Simulation summary

According to r2SCAN+rVV10, a free-standing (100) film of 8 cation layers cut from tetragonal (P42/nmc) HfO2 (indexed on a 3.6 × 3.6 × 5.2 Å cell, with 1 HF taken up on each face per 37 Å² cell) (remark: not checked against measurements; it may have no barrier to the lower form; only metastable) has a polar displacement of the cations relative to the anions in the film's middle (in-plane magnitude) of 0.032 Å and a polar displacement of the cations relative to the anions in the film's middle (out-of-plane magnitude) of 0.000 Å.
According to r2SCAN+rVV10, a free-standing (010) film of 2 cation layers cut from monoclinic (P21/c) ZrO2 (bare) (remark: not checked against measurements; it may have no barrier to the lower form; only metastable) has a polar displacement of the cations relative to the anions in the film's middle (in-plane magnitude) of 0.091 Å and a polar displacement of the cations relative to the anions in the film's middle (out-of-plane magnitude) of 0.030 Å.
At the r2SCAN+rVV10 level, an unsupported 5-cation-layer Hf0.5Zr0.5O2 (100) slab cleaved from the tetragonal P42/nmc phase (indexed with a = 3.6 Å, b = 3.6 Å, c = 5.2 Å, alternating Hf/Zr layers, no adsorbates) (remark: not checked against measurements) shows a polar displacement of the cations relative to the anions in the film's middle (in-plane magnitude) of 0.173 Å and a polar displacement of the cations relative to the anions in the film's middle (out-of-plane magnitude) of 0.000 Å.
According to r2SCAN+rVV10, a freestanding (100)-oriented rutile TiO2 (P42/mnm) film 6 cation layers thick (2×2 cell, with 3 × (O replaced by 2 F) on each face per 54 Å² cell) (remark: not checked against measurements) has a polar displacement of the cations relative to the anions in the film's middle (in-plane magnitude) of 0.034 Å and a polar displacement of the cations relative to the anions in the film's middle (out-of-plane magnitude) of 0.000 Å.